Calculated properties

a mean-field microkinetic model on optB88-vdW//rev-vdW-DF2 (worse than guessing on published processes) gives thermal ALD of TiSi2 on Si/Ti-terminated C54-TiSi2(131) (axes a < b < c) from TiCpCl3, then Si2H6 (doses: 10 Pa for 2 s then 100 Pa for 10 s, with 5 s purges) (remark: this model missed its lab check; the model has no sink for the precursor's carbon, so any that stays limits growth; saturation is unsure, as dense layers rebuild the surface; no growth of TiSi2, with solid SiC favoured; that may be false, as this functional puts deposition too far uphill) a net growth per cycle of silicon at a deposition temperature of 400 °C of 0.00 atoms/nm² and a net growth per cycle of titanium at a deposition temperature of 400 °C of 0.00 atoms/nm².